| crystal | system | functional | remark | electronic energy of the third intermediate relative to the separated reactants (adduct) [kJ/mol] | electronic energy of the fourth transition state relative to the separated reactants (Si-N breaks) [kJ/mol] | electronic energy of the product complex relative to the separated reactants [kJ/mol] |
|---|---|---|---|---|---|---|
| Si nitride Si-N scission by HF (SiF3-N(SiH3)2 cluster, aqueous phase) | 1 M etchant, 4 more waters treated explicitly, associative channel | ωB97M-V/SMD//B3LYP-D4 | this method missed its lab check | -110.3 | -86.7 | -97.0 |